DFT results

Task: estimate the r²SCAN+D3(BJ) result for fcc Rn.
Answer: mean atomic volume 66.2 Å³/atom

Task: estimate the HSE06 hybrid DFT result for ZnCuAs (P63mc) (-4.5% biaxial strain parallel to (11-20)) (remark: doubtful).
Answer: calculated Eg^dir 0.574 eV